Simulation summary

## VCdBiO5 (space group No. 33)
r²SCAN results
r2SCAN gap without the coupling: 2.99 eV

## NaCuTiSe3 (space group P21/m)
r²SCAN results
r2SCAN gap without the coupling: 0.12 eV

## C10H22Cl4N2Pd (space group No. 14)
r²SCAN results
r2SCAN gap without the coupling: 2.18 eV

## Li2B10H10 (space group No. 181)
r²SCAN results
r2SCAN gap without the coupling: 5.32 eV

## Ga2SiSe (space group I-42d)
r²SCAN results
r2SCAN gap without the coupling: 1.39 eV

## ordered Cs3AgBr1.5Cl0.5 (space group No. 12)
r²SCAN results
r2SCAN gap without the coupling: 2.19 eV

## CsNaZnS2 (space group C2/c)
r²SCAN results
r2SCAN gap without the coupling: 3.19 eV

## IrKCs2F6 (space group No. 225)
r²SCAN results
r2SCAN gap without the coupling: 3.07 eV

## vacancy-ordered double perovskite TiRb2Cl6
r²SCAN results
r2SCAN gap without the coupling: 2.41 eV

## CsIClF (space group R3m)
r²SCAN results
r2SCAN gap without the coupling: 2.85 eV

## ScCuCaTeSe2 (space group No. 63)
r²SCAN results
r2SCAN gap without the coupling: 0.57 eV

## ordered ScSI0.5Cl0.5 (space group No. 25)
r²SCAN results
r2SCAN gap without the coupling: 1.93 eV